Computed values

PBEsol ΔSCF on HSE06 geometries predicts that a Si atom (bonded to 4 Si at 2.36 to 2.43 Å; 2.6 Å from the defect's centre; 1.5 Å into the Si from the interface) at interstitial H (charge -1; 0.5 Å into the amorphous SiO2 from the interface) in a stack of SiO₂/Si(111) interface (remark: atoms' shifts narrowly missed their lab check; one small model of the interface; the frozen core made Si's shifts 12% too large in test molecules) has a Si 2p chemical shift relative to the same atom in the absence of the defect of -0.81 eV, an initial-state contribution to the Si 2p core-level shift relative to the same atom without the defect of -0.76 eV and a final-state relaxation contribution to the Si 2p BE shift vs. the same atom with no defect of -0.05 eV.